{"compound": "rhombohedral Li4TaBiNb2O12", "space_group": "R3, No. 146", "method": "DFT-r2SCAN", "remark": "doubtful: it includes the strain energy of another functional's geometry", "energy of mixing from Li2TaNbO6 and Li2BiNbO6 in the R3 structure [meV/atom]": 2.276}